Calculated properties

When ordered NiGe0.5Si0.5 (Pmc21) (+2% biaxial strain parallel to (010)) is calculated with MACE-MPA-0 (machine-learned potential), the mean atomic volume is 13.1 Å³ per atom.